DFT results

LAK gives monoclinic cobalt monogermanide (#12) (remark: not checked against measurements) a product of resistivity and mean free path along the a axis, (ρλ)_xx, constant-λ model of 35.8 ×10⁻¹⁶ Ω m², a ρλ product (constant mean free path), yy, along b of 6.03 ×10⁻¹⁶ Ω m², a resistivity–mean-free-path product ρλ, zz, constant-λ approximation of 18.5 ×10⁻¹⁶ Ω m², a ρ·λ figure of merit, xz component (constant mean free path) of -0.0891 ×10⁻¹⁶ Ω m² and a ρλ averaged over directions at constant λ of 12.1 ×10⁻¹⁶ Ω m². DD-PBE0 on HSE06 geometries predicts that a gallium-on-zirconium substitution (Ga_Zr) in monoclinic zirconium dioxide (#14) (q = 0, S = 1/2, approximately C1 symmetry) (remark: a lower, rearranged state exists) has an integrated spin density summed over all Ga sites of -0.01 electrons, an integrated spin density summed over all O sites of 1.03 electrons and an integrated spin density summed over all Zr sites of -0.03 electrons. r²SCAN on HSE06 geometries predicts that the zirconium-nitrogen pair (Zr_Al–N_i) in wurtzite aluminum nitride (charge +1, spin 1/2, about C1 symmetry, nucleus: N with 4 Al at 1.86 to 1.90 Å, 3.73 Å from the atom with the most spin) (remark: in a test radical the isotropic part was over 25% off the all-electron value) has an a_iso(¹⁴N) of 6.17 MHz and an axial part b of the ¹⁴N hyperfine interaction (A∥ = a_iso + 2b) of 1.61 MHz. r²SCAN+rVV10 predicts that the reaction B-N + H2S → B-SH + H-N of one molecule with one B-N bond in trigonally bonded (sp²) a-BN (attack on the B of an BN3 unit at one 1.41 Å bond chosen for a low saddle point, leaving N shared by 3 B at 112° and 123° to that bond) (remark: the glass is a bond-switching model) has a ΔE_ZPE (free gas + empty glass → pre-reactive complex) of 0.07 eV.